Simulation summary

When ZnGaAl6 [P4/mmm] is calculated with r²SCAN, the Al 3p orbital occupancy per atom is 2.1 and the occupied Al 3p band center relative to the Fermi level is -4.64 eV.
When K2FeS2F [P-3m1] is calculated with HSE, the calculated lowest direct bandgap is 2.02 eV.
We ran r2SCAN+U on Li2Fe(CO3)2 [P21/c] and found that its average volume per atom is 12.9 Å^3/atom.
When Cu7GaSi2 [I4/mmm] is calculated with r²SCAN, the Cu-3d N(EF) per eV per Cu atom is 0.10, the Ga-4s N(EF) per eV per Ga atom is 0.081, the Ga-4p N(EF) per eV per Ga atom is 0.51 and the Si-3p N(EF) per eV per Si atom is 0.42.
When Y2RhIr3Ge4 [P-4m2] is calculated with r²SCAN, the formation enthalpy is -0.86 eV per atom.
When MgCu2Ga3 [Immm] is calculated with r²SCAN, the imaginary part of the interband dielectric function at 3 eV is 13 and the imaginary part of the interband dielectric function at 5 eV is 5.0.
When LiCoBr3 [Ama2] is calculated with r2SCAN+U+rVV10, the formation enthalpy is -1.05 eV per atom.
When LiLaBi [P63/mmc] is calculated with r2SCAN+rVV10, the reflectance dip wavelength is 420 nm and the reflectivity at the dip wavelength is 38 %.
We ran r²SCAN on Rb2BaZn3F12 [R-3m] and found that its calculated energy gap is 0.00 eV.
We ran r²SCAN on HfV4In [F-43m] and found that its magnetic moment is 0.00 μB per atom.
When V3Cr2 [I4/mmm] is calculated with r²SCAN, the volume-normalised absorption cross-section of a small spherical particle in water over 400–700 nm is 8.4 μm²/μm³ and the volume-normalised absorption cross-section of a small spherical particle in water over 700–1350 nm is 4.9 μm²/μm³.
We ran r²SCAN on Pd5CuBi2 [Pmma] and found that its L* value is 80, its CIELAB a* is 0.00, its b* is 3 and its CIELAB chroma is 3.
When RbHgMnBr5 [C2/c] is calculated with r2SCAN+U+rVV10 shifted to the HSE06 gap, the long-wavelength index of refraction is 1.94, the electronic contribution to the dielectric constant is 3.76, the index of refraction at 589 nm is 2.05, the long-wavelength birefringence is 0.117, the birefringence value (Δn) at λ = 589 nm is 0.145 and the direct optical absorption onset E_onset at 1 μm⁻¹ is 2.73 eV.
We ran r²SCAN on Ce2FeO2S2 [C2/m] and found that its Vzz at the Fe nucleus is 5.03 ×10²¹ V/m², its Fe quadrupolar asymmetry parameter ηQ is 0.23, its Vzz at the O nucleus is 2.10 ×10²¹ V/m², its O quadrupolar asymmetry parameter ηQ is 0.29, its absolute value of eQV_zz/h at the oxygen nucleus is 1.30 MHz and its frequency of the uppermost O NQR line is 0.384 MHz.
We ran r²SCAN on Mg4Ir2SnSi [P-6m2] and found that its bulk modulus B is 110 GPa.
When TiTaPdAu [P4mm] is calculated with r²SCAN, the nearest-neighbour Ta–Pd distance is 2.70 Å and the nearest-neighbour Ti–Au distance is 2.71 Å.
When LiNiTc2O8 [P-3m1] is calculated with r²SCAN, the average spin moment per Ni atom including induced moments is 1 μB.
When V2O3F3 [P1] is calculated with r2SCAN+U, the highest spin moment in any atom-centred sphere is 0.76 μB.
When CsLiZn2H6 [C2/c] is calculated with r²SCAN, the Cs 5p orbital occupancy per atom is 6.0, the mean energy of the filled cesium 5p states measured from the valence band edge is -7.18 eV, the Zn 3d orbital occupancy per atom is 10, the mean energy of the filled zinc 3d states measured from the valence band edge is -5.28 eV, the H 1s orbital occupancy per atom is 1.6 and the mean energy of the filled hydrogen 1s states measured from the valence band edge is -2.08 eV.
We ran r2SCAN+U on TlCuZrF7 [Cmcm] and found that its avg. Bader charge (Tl) is 0.92 e, its avg. Bader charge (Cu) is 1.50 e, its avg. Bader charge (Zr) is 2.88 e and its avg. Bader charge (F) is -0.76 e.
We ran r2SCAN+rVV10 on SrLaAuTe2S [Cmcm] and found that its me* along a is 0.28 m_e, its me*[001] is 0.53 m_e and its me*[010] is 0.66 m_e.
We ran r²SCAN on VFe4Au [F-43m] and found that its magnetic moment is 1.27 μB per atom.
We ran r²SCAN on Sr2MgPt3Ge4 [P-4m2] and found that its average volume per atom is 20.2 Å^3/atom.
We ran r²SCAN on La2RhIn8 [P4/mmm] and found that its In 5s orbital occupancy per atom is 1.1, its occupied In 5s band center relative to the Fermi level is -5.40 eV, its In 5p orbital occupancy per atom is 1.8 and its occupied In 5p band center relative to the Fermi level is -2.78 eV.
We ran r2SCAN+U on MnF3 [Pm-3m] and found that its volume-normalised absorption cross-section of a small spherical particle in water over 400–700 nm is 33 μm²/μm³ and its volume-normalised absorption cross-section of a small spherical particle in water over 700–1350 nm is 32 μm²/μm³.
We ran r²SCAN on SrRh2Zn2 [I4/mmm] and found that its shear modulus G is 26.4 GPa, its Young's modulus (Y) is 72.1 GPa, its lateral contraction ratio ν is 0.37, its crystal density is 7.46 g/cm3, its B is 87.9 GPa and its universal anisotropy factor AU is 0.52.
When Cs2PuI2Br4 [C2/m] is calculated with r2SCAN+U, the magnetic moment is 0.00 μB per atom.
We ran r²SCAN on Co3Rh2Ir4 [C2/m] and found that its elastic stiffness C11 is 518 GPa, its elastic stiffness C12 is 140 GPa, its elastic stiffness C13 is 173 GPa, its elastic stiffness C22 is 553 GPa, its elastic stiffness C23 is 184 GPa and its elastic stiffness C33 is 467 GPa.
We ran r²SCAN on Ba2Pt6SnB [R-3m] and found that its shear modulus G is 32.7 GPa, its Young's modulus (Y) is 89.7 GPa, its lateral contraction ratio ν is 0.37, its crystal density is 12.9 g/cm3, its B is 113 GPa and its universal anisotropy factor AU is 0.86.
We ran r²SCAN on Cr3MnIr12 [P4/mmm] and found that its average volume per atom is 13.8 Å^3/atom.
When Ta4C2SbP [P-6m2] is calculated with r²SCAN, the Vzz at the C nucleus is 0.27 ×10²¹ V/m², the C quadrupolar asymmetry parameter ηQ is 0.00, the Vzz at the Sb nucleus is -10.9 ×10²¹ V/m², the Sb quadrupolar asymmetry parameter ηQ is 0.00, the absolute value of eQV_zz/h at the antimony nucleus is 143 MHz and the frequency of the uppermost Sb NQR line is 43.0 MHz.
We ran r²SCAN on CdAlBO4 [I-4] and found that its electron density-of-states effective mass is 0.45 m_e, its conduction band effective density of states Nc at 300 K is 7.5e+18 per cm³, its energy difference between the first and second conduction bands is 4.87 eV, its hole mass is 3.9 m_e, its hole density-of-states effective mass is 11 m_e and its 300 K effective density of valence-band states NV is 9.7e+20 per cm³.